{"compound": "L12 HfIr3", "method": "r²SCAN", "formation energy per atom [eV/atom]": -0.85}
{"compound": "LiBF4", "space_group": "Cmcm", "method": "r²SCAN", "formation energy per atom [eV/atom]": -3.18, "lab value": "LiBF4 (P3121): formation enthalpy = -1876 kJ/mol (298 K)"}
{"compound": "Ba2SiSe4", "space_group": "P21/m", "method": "r2SCANh", "formation energy per atom [eV/atom]": -1.75}
{"compound": "LiAl2SbO6", "space_group": "R3", "method": "r²SCAN", "formation energy per atom [eV/atom]": -2.55}
{"compound": "h-LiMnBO3", "method": "GGA-PBE", "formation energy per atom [eV/atom]": -2.03}
{"compound": "BeAl2VO6", "space_group": "Pnma", "method": "r2SCAN+U", "formation energy per atom [eV/atom]": -3.05}
{"compound": "Li3La3Tl2In", "space_group": "P-62m", "method": "r²SCAN", "formation energy per atom [eV/atom]": -0.42}
{"compound": "cubic double perovskite Ba2BiTaO6", "method": "r²SCAN", "formation energy per atom [eV/atom]": -2.75}
{"compound": "Rb2CuMnCl6", "space_group": "I4/mmm", "method": "r2SCAN+U+rVV10", "formation energy per atom [eV/atom]": -1.66}
{"compound": "Rb2CuRhBr6", "space_group": "I4/m", "method": "HSEsol", "formation energy per atom [eV/atom]": -1.09}
{"compound": "TiBe2CN", "space_group": "P-3m1", "method": "r²SCAN", "formation energy per atom [eV/atom]": -0.87}
{"compound": "CsCaScTe3", "space_group": "Cmcm", "method": "GGA-PBE", "formation energy per atom [eV/atom]": -1.22}
{"compound": "Na2ZrCl6", "space_group": "Pnnm", "method": "r²SCAN", "formation energy per atom [eV/atom]": -2.13, "lab value": "Na2ZrCl6 (P-3m1): formation enthalpy = -1835 kJ/mol (298 K)"}
{"compound": "GdThO2N", "space_group": "P-3m1", "method": "r2SCAN+rVV10", "formation energy per atom [eV/atom]": -3.20}
{"compound": "BaZrF6", "space_group": "R-3", "method": "GGA-PBE", "formation energy per atom [eV/atom]": -3.82}
{"compound": "VCrB", "space_group": "Cmcm", "method": "r²SCAN", "formation energy per atom [eV/atom]": -0.53}
{"compound": "ThNiP", "space_group": "P213", "method": "r²SCAN", "formation energy per atom [eV/atom]": -1.05}
{"compound": "ScAl2CrO6", "space_group": "R3", "method": "r2SCAN+U", "formation energy per atom [eV/atom]": -3.22}
{"compound": "YOs3P2", "space_group": "P6/mmm", "method": "r²SCAN", "formation energy per atom [eV/atom]": -0.48}
{"compound": "K5CuAs2", "space_group": "P63/mmc", "method": "r2SCAN+rVV10", "formation energy per atom [eV/atom]": -0.46}
{"compound": "Rb2Ba2GaBi3", "space_group": "Pm", "method": "r²SCAN", "formation energy per atom [eV/atom]": -0.70}
{"compound": "FeIClF", "space_group": "P42mc", "method": "r2SCAN+rVV10", "formation energy per atom [eV/atom]": -1.32}
{"compound": "Cs2LiGdCl6", "space_group": "Fm-3m", "method": "r2SCAN+rVV10", "formation energy per atom [eV/atom]": -2.51}
{"compound": "Na2LiScO2(N3)2", "space_group": "C2/m", "method": "r2SCANh", "formation energy per atom [eV/atom]": -1.10}